1. Cd2Mg2SeTe3 [R3m]: DFT (PBEsol) harmonic mean of the directional hole effective masses 0.268 m0, polycrystalline shear modulus in the Voigt-Reuss-Hill approximation 13.34 GPa, E_Hill 36.06 GPa, elastic modulus C11 62.61 GPa, elastic modulus C12 31.62 GPa
2. monoclinic Ag3 Al2 Ga1 O6 [C2/m]: DFT (PBEsol) (remark: doubtful) harmonic mean of the directional hole effective masses 0.881 m0
3. MgGeP2 [I-42d], +1.6% uniaxial strain along [001]: r2SCAN meta-GGA softest optical mode frequency at q = 0 (negative if unstable) 114.4 cm⁻¹, direction-averaged optical dielectric constant 8.414, directionally averaged long-wavelength refractive index 2.901
4. tetragonal Ge2 Rh1 Ru1 Sr2 [P-4m2]: DFT (PBEsol) softest optical mode frequency at q = 0 (negative if unstable) 104.1 cm⁻¹, phonon resistivity ρph perpendicular to c at room temperature 47.34 μΩ·cm, ρc (phonon-limited, 300 K) 35.44 μΩ·cm, λ 0.310, mean free path le of conduction electrons at room temperature 5.290 nm